DFT results

orthorhombic InV2O5 (Cmcm) by r2SCAN+U => V NQCC (absolute value) 4.33 MHz, highest nuclear quadrupole resonance frequency of vanadium 0.867 MHz
GdZnTl (P63/mmc) by r²SCAN => Zn NQCC (absolute value) 13.9 MHz, highest nuclear quadrupole resonance frequency of zinc 4.16 MHz, zz component of the Tl electric-field-gradient tensor in its principal axis system 19.6 ×10²¹ V/m², asymmetry parameter η of the Tl EFG tensor 0.00